Computed values

According to r²SCAN molecular dynamics, the recoil ejection of AlF from the surface of initially bare Al(111), then modified (added F: 7.3 per nm²) (kick along the outward normal to the group AlF as a whole, which has 3 Al-F bonds to the surface and whose Al lies 1.58 Å below the highest atom, 0.83 nm² cell at 0 K, one trajectory after a recoil of 9.413 eV) has a net spin moment inside the atomic spheres of the AlF at 8.52 fs of 0.00 Bohr magnetons, a net spin moment inside the atomic spheres of the AlF at 19.58 fs of 0.18 Bohr magnetons, a net spin moment inside the atomic spheres of the AlF at 32.18 fs of 0.33 Bohr magnetons, a net spin moment inside the atomic spheres of the AlF at 53.89 fs of 0.10 Bohr magnetons, a net spin moment inside the atomic spheres of the AlF at 78.13 fs of 0.16 Bohr magnetons and a net spin moment inside the atomic spheres of the AlF at 104.22 fs of 0.00 Bohr magnetons.